r2SCAN run on TiMoFeRu3GaGe (P4/nmm) (remark: the magnetic order is undecided) finished: magnetic moment = 0.00 μ_B/atom
r2SCANh run on cubic S6Se20Sr27 (Fm-3m) finished: ΔEf = -2.38 eV/atom
r2SCAN run on rhombohedral molybdenum monoxide (MoO) (R-3m) finished: mass per unit volume = 7.13 g/cm3, E_coh = 5.48 eV/atom, N(EF) = 0.457 per eV per atom
optB86b-vdW run on monoclinic Cu2GeS6Sb2 (Cc), spin polarization neglected finished: ΔEf = -0.29 eV/atom
BEEF-vdW run on tetragonal PdPtZn2 (I4/mmm) finished: mass per unit volume = 12.10 g/cm3, energy relative to the most stable decomposition products = -7 meV/atom, N(EF) = 0.21 per eV per atom
r2SCAN run on monoclinic InO9W3 (Cm), spin polarization neglected finished: mass per unit volume = 7.42 g/cm3, E_coh = 6.16 eV/atom, N(EF) = 0.112 per eV per atom
BEEF-vdW run on NiGaTe2 (P3m1), compare: mixture finished: E_f (BEEF-vdW) = -0.239 eV/atom, Bayesian error estimate for the energy of formation (BEEF-vdW) = 0.085 eV/atom, spread of ΔE = E − E(competing-phase mixture) = 26 meV/atom, ensemble probability of stability against decomposition into its competing phases = 2 %
AMSET (on r2SCAN's bands) run on ZnInPTe (P3m1), light: sun, lifetime: 1, gap: HSE06, bands: semilocal finished: electron mobility in the cell = 1100.0 cm2/V·s, hole mobility in the cell = 165.8 cm2/V·s
HSE06 run on triclinic FeNb5O14 (P-1) finished: calculated energy gap = 2.14 eV
r2SCAN run on orthorhombic GeIn2O6Sr (Cmc21) finished: volume per atom = 14.1 Å^3/atom
r2SCAN run on BaCu2NbN3 (Cmc21), no spin finished: mass per unit volume = 5.99 g/cm3, E_coh = 4.96 eV/atom
r2SCANh run on MnBr2 (P-3) finished: ΔEf = -1.34 eV/atom; vs measured: MnBr2 (P-3m1): formation enthalpy -92 kcal/mol (298 K, from Mn(s) and liquid Br2, evaluated from literature data)
r2SCAN+U run on spinel CrFeO4Zn (Imma) finished: shear modulus of elasticity = 77 GPa, E = 203 GPa
r2SCAN run on tetragonal Co3Rh5 (P-4m2) finished: magnetic moment = 1.41 μ_B/atom
r2SCAN run on monoclinic N5ScZr3 (P21/m) finished: mass per unit volume = 5.44 g/cm3, energy relative to the most stable decomposition products = 49 meV/atom, E_coh = 6.85 eV/atom
r2SCAN run on triclinic AlS3Sr2 (P-1) finished: ΔEf = -1.90 eV/atom
r2SCAN+rVV10 run on AuSiNS (P21/c) finished: volume per atom = 16.8 Å^3/atom
r2SCAN+rVV10 run on monoclinic P3Ru2 (C2/m) finished: volume per atom = 14.4 Å^3/atom
r2SCAN run on rhombohedral HfMnZn2 (R-3m) finished: volume per atom = 15.8 Å^3/atom
HSE06 run on rhombohedral CoNi3O4 (R-3m) finished: magnetic moment = 0.00 μ_B/atom
r2SCAN run on Pa2Sn4O9 (P1) finished: volume per atom = 16.4 Å^3/atom
r2SCAN run on rhombohedral MnRe3Ti2W10 (R-3m), (21-31) surface plane finished: surface energy per unit area = 3.60 J m⁻²
r2SCAN run on rock salt hafnium monocarbide finished: mass per unit volume = 12.66 g/cm3, energy relative to the most stable decomposition products = -79 meV/atom, E_coh = 8.07 eV/atom, N(EF) = 0.12 per eV per atom; vs measured: density 12.67 g/cm³ (NaCl type, X-ray density), cohesive energy 380 kcal/mol
r2SCAN run on hexagonal Be19N10S2Si (P63/mmc) finished: magnetic moment = 0.00 μ_B/atom